Simulation summary

A surface O atom (bonded to 2 Hf, and to Ta of the adsorbate; 0.3 Å below the adsorbate-free surface's top heavy atom) beside intact adsorbed TaCl5 on bare monoclinic HfO2(001) (coverage 0.95 per nm²) was studied in r2SCAN+rVV10 (remark: the surface is metastable, as it has a lower form; at best metastable, as a reacted form is lower), where its shortest O-Hf bond distance equals 2.22 Å, its largest bond length d(O–Hf) equals 2.42 Å and its r(O_surf–Ta_ads) equals 1.88 Å.